Calculated properties

At the PBEsol level, the polar Pca2₁ phase of HfO2 with 12.5 cat.% V and N on 6.25% of anion sites (fully relaxed, one Hf28V4O60N4 SQS, uniform switching through the tetragonal P4_2/nmc structure) (remark: not checked against measurements; the tetragonal structure is distorted) shows a ΔEsw (switching barrier) of 77.0 meV per formula unit, a relative energy of the reversed state (initial state = 0, dopants not redistributed) of 30.5 meV per formula unit and a spontaneous polarization Ps (half the switched charge along c) of 40.0 μC/cm².
According to harmonic transition-state theory on rev-vdW-DF2, the reaction Ta(N(CH3)2)5(NH3)* → Ta(N(CH3)2)5* + NH3* on N-terminated ε-TaN(10-11) (remark: this method missed its lab check on barriers) has a log10(kf/s⁻¹) at 200 °C of 12.1, a log10(kf/s⁻¹) at 300 °C of 12.3, a log10(kf/s⁻¹) at 400 °C of 12.4 and a log10 of the backward rate constant in site⁻¹ s⁻¹ at 300 °C and unit coverages of -8.2.
According to DD-PBE0 on HSE06 geometries, Ge_Si-N_Si in diamond cubic Si (charge 0, spin 1/2, about C3v symmetry, nucleus: Si with 3 Si at 2.34 to 2.35 Å and 1 Ge at 2.37 Å, 2.37 Å from the atom with the most spin, mean of 3 alike) (remark: sensitive to the k-mesh) has a net unpaired spin inside the atomic Voronoi polyhedron of 0.037 electrons.
According to transition-state theory on HSE06-D3(BJ)//r²SCAN+rVV10, tetrakis(dimethylamido)hafnium adsorbed on a full inhibitor layer of acetic acid (bound by AcOH + OH* → C2H3O2* + H2O; 4.5 per nm²), less one molecule per cell, on hydroxylated m-ZrO2(-111), bridging OH coverage 4.5 nm⁻² (1.33 nm² supercell, gas pressure 10 Pa) (remark: not checked against measurements; with estimated vibrations) has a log10 of the equilibrium fractional coverage by the intact molecule at 250 °C, ignoring reactions of -11.5.
According to optB88-vdW//r²SCAN+rVV10, bis(cyclopentadienyl)dimethylhafnium adsorbed on a full inhibitor layer of butanethiol (bound by BuSH + OH* → C4H9S* + H2O; 3.3 per nm²), less one molecule per cell, on a-HfO2 with a surface OH coverage of 6.7 per nm² (1.19 nm² supercell) (remark: not checked against measurements; one patch of a glass that a learned potential made) has an energy change on adsorption of the intact molecule (negative if bound) of -1.04 eV.
At the r²SCAN + transition-state theory with r²SCAN vibrations level, the Lu adatom on Lu/Si-terminated CrB-type LuSi(001) (ideal cut) (remark: this method missed its lab check on pure metals' adatoms; uses lower magnetic states in which it wasn't relaxed; this ideal face wouldn't be stable in equilibrium) shows a log10 of the defect diffusion coefficient along [100] in cm²/s at 300 °C of -15.5, a log10 of the surface mass-transport diffusivity δD (cm³/s) at 100 °C along [100], stoichiometric crystal of -52.9, a log10 of the surface mass-transport diffusivity δD (cm³/s) at 300 °C along [100], stoichiometric crystal of -37.7 and a log10 of the surface mass-transport diffusivity δD (cm³/s) at 400 °C along [100], stoichiometric crystal of -33.5.
According to transition-state theory on r²SCAN+rVV10, a single Mo adatom on the W(110) surface alloy with 25 at.% Pd in the outermost layer (remark: not checked against measurements; the added element's arrangement is assumed) has a single-path hopping rate in the most favorable direction at 25 °C of 4.5e-10 s⁻¹, a single-path hopping rate in the most favorable direction at 100 °C of 1.1e-05 s⁻¹, a single-path hopping rate in the most favorable direction at 250 °C of 1.2 s⁻¹ and a single-path hopping rate in the most favorable direction at 400 °C of 690 s⁻¹.
According to HSE06-D3(BJ)//r²SCAN+rVV10, the reaction Bi (adatom) + Ge (top layer) → Bi (top layer) + Ge (adatom) (an adatom's exchange into the top layer) on clean Ge(001)-(2×1) surface (2.56 nm² surface cell) (remark: not checked against measurements) has an E_rxn of -0.03 eV.
According to PBEsol on r²SCAN+rVV10 geometries, a TiO2/GeO2 superlattice (anatase structure, (001) orientation) (repeated bilayers of 3 and 1 cation planes, free of stress, P-4m2 symmetry, axes follow the ideal anatase cell, labeled so that a ≤ b) (remark: this method missed its lab check) has an aa component of the electronic dielectric tensor of 6.09, a high-frequency relative permittivity ε∞ in the b direction of 6.09 and a clamped-ion dielectric constant in the c direction of 5.79.
At the r²SCAN+rVV10 level, Si2H6 on TiN(111) with θ(O) = 1 ML in the next N lattice positions and θ(H) = 1/3 ML on top of the O (1.08 intact molecules per nm²) (remark: an idealized termination) shows an E_def,surf of 0.01 eV, an adsorbate distortion energy of 0.05 eV, a ΔE_int of the deformed adsorbate and slab of -0.48 eV and an E_ads,nl (nonlocal dispersion part of the adsorption energy) of -0.28 eV.
At the optB88-vdW//rev-vdW-DF2 level, the elementary step CCHCHCCHCC* + * → CCHCHC* + CHCC* on Mo(110) (remark: the same calculation in rev-vdW-DF2 missed its lab check) shows an Ea from the adsorbed reactant of 1.17 eV.
According to rev-vdW-DF2, Ti(CH3)2Cp2 adsorbed on Si-terminated C54-TiSi2(111) (remark: this method missed its lab check on binding energies) has a harmonic Gibbs free energy of adsorption at 10 Pa and 200 °C of 0.66 eV, a harmonic Gibbs free energy of adsorption at 10 Pa and 300 °C of 0.93 eV and a harmonic Gibbs free energy of adsorption at 10 Pa and 400 °C of 1.19 eV.